With LDA, we obtain for ScAl₆C₂Te₂ (space group Pm, #6) (with the lattice vectors of ScRh₆C₂Te₂) a calculated band gap of 0.00 eV. With PBEsol, we obtain for fluorite-type CoSi₂ (space group Fm-3m, #225) (ε_biax = -1% in the (001) plane) a calculated band gap of 0.00 eV. With revPBE+D3(BJ), we obtain for a free-standing 2D crystal of BiSb₅Se₃Te₆ a calculated band gap of 0.72 eV. With HSE06@PBE, we obtain for ordered ZnTe₀.₅Se₀.₅ (space group P-4m2, #115) (biaxially strained by +1% in the (100) plane, cell otherwise fixed) a calculated band gap of 1.58 eV. Experimentally, unstrained ZnTe0.5Se0.5 (alloy, F-43m) has a band gap of 2.3 eV. Calculations on ZrSnSe₄ (space group P-3m1, #164) with LAK yield a calculated band gap of 0.86 eV. Calculations on BaPtIn (space group P-6m2, #187) with PBE yield a calculated band gap of 0.00 eV. With PBEsol, we obtain for L21 CrCo₂Si a calculated band gap of 0.00 eV. With r²SCANh, we obtain for ScPb₂TaO₆ (space group Pmm2, #25) a calculated band gap of 3.67 eV. With GW (G0W0@PBEsol), we obtain for ordered Mg₀.₅Zn₀.₅Se (space group P3m1, #156) a calculated band gap of 2.82 eV. With B3PW91, we obtain for SnPbSSe (space group Pm) (-1.5% uniaxial strain along [010]) a calculated band gap of 1.44 eV. Calculations on Zr₂Ti₂VN₅ (space group R-3m, #166) (ε_biax = +1.6% in the (0001) plane) with PBEsol yield a calculated band gap of 0.00 eV. Calculations on Sb₄OSe₄Te (space group Cm, #8) with HSE06 (remark: doubtful: the step to a band edge, which was taken from another method's bands, may not hold here) yield a calculated band gap of 0.00 eV.